Simulation summary

| compound | method | remark | bulk W_sep on the GB planes [J m-2] |
|---|---|---|---|
| the Σ5 (110)/(7-10)[001] asymmetric tilt grain boundary in bcc Fe | DFT-r2SCAN | not checked against measurements | 4.94 |